Compound & System & Method & Remark & Result \\
\hline
3C-SiC & In_{Si} defect, charge state -1, free-carrier scattering neglected & PBEsol (partly with r2SCAN force constants) + T-matrix and Boltzmann transport & the same calculation in r2SCAN missed its lab check on dopants that give free carriers; the defect's scattering is probably a little low; may not be converged in the phonon mesh; rough, as it's largely extrapolated to long waves; from a small supercell, whose images affect the defect strongly & κ_lat(300 K) at a defect concentration of 1×10²¹ cm⁻³ 65.1 W/(m·K) \\
AlN & As_{N} defect, q = +1, S = 1/2, no electron-phonon scattering, defect density 1e20 cm⁻³, orientational average & r2SCAN + T-matrix and Boltzmann transport & this method missed its lab check on dopants that give free carriers; the defect's scattering is probably a little low; leaves out scattering by the defect's spin or reorientation & κL (300 K, boundary MFP 20 nm) 24.7 W/(m·K); κL (300 K, boundary MFP 100 nm) 44.4 W/(m·K); κL (300 K, boundary MFP 1000 nm) 63.7 W/(m·K) \\